Crystal, Space group, System, Theory, Remark, Result
Lu3CuO6, P-1, +2% uniaxial strain along [100], GGA-PBEsol, without LO-TO splitting, highest zone-center phonon frequency 630 cm-1
SrPdIrGe2, I-4m2, -, r²SCAN-L, -, density of states within about 0.2 eV of the Fermi level 0.578 states/eV per atom
Sc2InYN4, Cmmm, -, PET-OMAD-S (machine-learned potential), -, bulk modulus 185 GPa
YIn2Ga2N5, Imm2, -, B1WC, -, theoretical band gap 1.44 eV
Sc2AgGa, Fm-3m, -, r²SCAN, -, formation energy -0.51 eV/atom
AlVPd2, P4/mmm, -, GGA-PBEsol, -, elastic Debye temperature 422.3 K
SrHg3Ga, I4mm, +0.75% uniaxial strain along [100], HSEsol, -, "density of states within about 0.2 eV of the Fermi level 0.364 states/eV per atom; energy relative to the unstrained cell 0.280 meV/atom; uniaxial stress, positive in tension 0.485 GPa"
Cu2ZnIn2Se4S, Cm, -, HSE, -, hole mass (harmonic mean over directions) 0.313 m_e; energy of mixing from Cu2ZnIn2S5 and Cu2ZnIn2Se5 in the Cm structure 0.994 meV/atom
LiRh, P-6m2, -, r²SCAN, -, lowest optical phonon at the zone centre (negative if imaginary) 178.0 cm⁻¹; resistivity from phonons at 300 K (in the basal plane) 6.312 μΩ cm; resistivity from phonons at 300 K (along c) 755.2 μΩ cm; electron-phonon coupling constant λ 0.339; electrons' mean free path at 300 K 10.85 nm
Cs3KH4S4, R3m, -, r²SCAN, -, mean electronic relative permittivity 2.684; long-wavelength refractive index (mean over directions) 1.638; birefringence (extraordinary less ordinary index) -0.077
Mg5S4Te, I-4m2, +2.25% biaxial strain in the (001) plane, DFT-LDA, -, theoretical smallest direct gap 1.909 eV
CuH2N, P-421m, -, HSEsol, -, theoretical band gap 1.49 eV